Simulation summary

* orthorhombic KNbO$_{3}$, F substituting for O (5-fold site), substitution level 1/24: r2SCAN meta-GGA lattice constant a 4.078 angstrom, cell parameter along the b axis 5.631 angstrom, length of lattice vector c 5.631 angstrom, ⟨d$_{NN}$⟩ (dopant site, 2-fold coordination) 2.226 angstrom, volumetric strain based on volume per atom -0.666 %